Compound; Space group; System; Theory; Remark; Result; lab value
AgTlTe; Pnma, orthorhombic; ε_biax = +1.6% in the (001) plane; PBE; doubtful; hole mass (harmonic mean over directions) 0.661 m_e; -
Si2CO6; C222, orthorhombic; at a pressure of 7.5 GPa; AM05; -; hole mass (harmonic mean over directions) 2.086 m_e; -
ordered In0.5Ga0.5N; P3m1, trigonal; (11-20) plane strained biaxially by +3%, remaining dimensions unchanged; r²SCAN; -; "hole mass (harmonic mean over directions) 0.131 m_e; energy relative to the unstrained cell 26.60 meV/atom; mean in-plane stress, positive in tension 10.13 GPa"; -
Hf3ZrO8; P-42m; -0.5% biaxial strain in the (001) plane; PBE; doubtful; hole mass (harmonic mean over directions) 1.266 m_e; -
LuY2Ni3Sb3; P3m1, trigonal; -; PBE; doubtful: the gap is so narrow that the bands may be inverted; hole mass (harmonic mean over directions) 0.229 m_e; -
Ga5AlN6; P31m, trigonal; under uniaxial strain of -1% in the [11-20] direction; PBE; -; "hole mass (harmonic mean over directions) 0.488 m_e; energy relative to the unstrained cell 1.060 meV/atom; uniaxial stress, positive in tension -2.833 GPa"; -
In2GaAl2Sb5; Cm; -; PBE+D3(BJ); -; hole mass (harmonic mean over directions) 0.071 m_e; -
barium aluminum niobate (Ba2AlNbO6); Fm-3m, cubic; -; RPBE; -; "hole mass (harmonic mean over directions) 1.208 m_e; shear modulus (Hill average) 91.32 GPa; Young's modulus (Hill average) 226.9 GPa; Poisson's ratio (Hill average) 0.242; longitudinal speed of sound in a polycrystal 6.618 km/s"; -
LiCuS; P6_3/mmc, hexagonal; ε_biax = +3% in the (0001) plane; PBEsol; -; hole mass (harmonic mean over directions) 0.239 m_e; -
wurtzite tin monocarbide; P6_3mc, hexagonal; ε_biax = +0.75% in the (0001) plane; PBEsol; -; "hole mass (harmonic mean over directions) 0.246 m_e; energy relative to the unstrained cell 1.820 meV/atom; mean in-plane stress, positive in tension 2.398 GPa"; -
PbAl2ZrO6; I-42m, tetragonal; -; r²SCAN; -; hole mass (harmonic mean over directions) 0.763 m_e; -
manganese monosulfide (MnS); R-3m, rhombohedral; -; MS2; -; "hole mass (harmonic mean over directions) 0.310 m_e; largest spin moment on one atom 4.130 μB"; MnS (α, Fm-3m): ordered moment 5 μB (for Mn, low temperature, neutron diffraction)
SnGeSSe; Pmc2_1, orthorhombic; ε_biax = +2% in the (001) plane; rev-vdW-DF2; -; "hole mass (harmonic mean over directions) 0.374 m_e; energy relative to the unstrained cell 4.430 meV/atom; mean in-plane stress, positive in tension 1.476 GPa"; -
Rb2AgInCl6 double perovskite; Fm-3m, cubic; -; PBEsol; doubtful; hole mass (harmonic mean over directions) 0.592 m_e; -
In9Ga3Se6TeS5; P31m, trigonal; ε_biax = -3% in the (0001) plane; PBEsol+D3(BJ); -; hole mass (harmonic mean over directions) 0.295 m_e; -
LiLu4ScS8; F-43m, cubic; cell parameters taken from LiLu4AlS8; optB88-vdW; -; hole mass (harmonic mean over directions) 0.669 m_e; -